Simulation summary

With r²SCAN+rVV10, we obtain for the reaction Si-C + H2S → Si-SH + H-C of one molecule with one Si-C bond in organosilicate glass (SiCOH) with 25% of the bridging O atoms replaced by CH₂ (Si₃₂C₁₆O₄₈H₃₂ supercell) (product configuration for a single 1.87 Å bond chosen for a low saddle-point energy, initial neighbours 2 O and 2 C for the attacked Si, 2 H and 2 Si for the leaving C, angles to the bond at the latter 109°, 110° and 111°) (remark: the glass is a bond-switching model) a net atomic charge on the attacked Si (Bader) of 3.00 e, a net Bader charge on the departing C of -0.71 e, a q_Bader(S of the molecule) of -0.69 e and a q_Bader(transferred H) of 0.02 e.
With HSE06 on r²SCAN geometries, we obtain for heavily doped AlP (F-43m) with 3.12% substitution of Al by C ([C] = 7.6×10²⁰ cm⁻³) (periodic dopants in the neutral charge state, lattice vectors of the r2SCAN-relaxed undoped host, spin-orbit effects omitted) (remark: not checked against measurements) a calculated undoped band-gap energy Eg0 of 2.285 eV.